Simulation summary

Calculations on YPd9Au2 (space group P4/mmm) with r²SCAN yield a resistivity–mean free path product along the worst axis of 13.0 ×10⁻¹⁶ Ω m². With r²SCAN+U, we obtain for triclinic Na2MnU2(C2O4)6·4H2O (space group No. 2) a Mn-projected spin moment magnitude from a calculation with spin-orbit coupling of 4.29 μB, a U-projected spin moment magnitude from a calculation with spin-orbit coupling of 1.65 μB and a net μ_spin (SOC) of 8.81 μB per formula unit.